DFT results

Q: What does r²SCAN give for rhombohedral chromium vanadium selenide Cr₂V₃Se₆ in R3̄, No. 148?
A: The E_form is -0.97 eV per atom.

Q: What does r²SCAN+rVV10 give for tetragonal cesium scandium indium bromide Cs₂ScInBr₆ in I4/m, No. 87?
A: The E_form is -1.78 eV per atom.

Q: What does r²SCAN give for orthorhombic sodium aluminum fluoride NaAl₂F₇ in Cmcm, No. 63?
A: The E_form is -3.71 eV per atom.

Q: What does r²SCAN+U give for Ba4CrO5 in Cmcm?
A: The E_form is -2.67 eV per atom.

Q: What does GGA-PBE give for trigonal cesium hexafluoroiridate(IV) (Cs₂IrF₆) in P3̄m1, No. 164?
A: The E_form is -2.21 eV per atom.

Q: What does r²SCAN give for tetragonal Gd₄GeO₄ in I4/m, No. 87?
A: The E_form is -2.98 eV per atom.

Q: What does r²SCAN+U give for monoclinic potassium iron oxide K₁₂Fe₂₄O₄₁ in P2/m, No. 10?
A: The E_form is -1.71 eV per atom.

Q: What does r²SCAN give for tetragonal vanadium iron boride V₂FeB₂ in P4/mbm, No. 127?
A: The E_form is -0.68 eV per atom.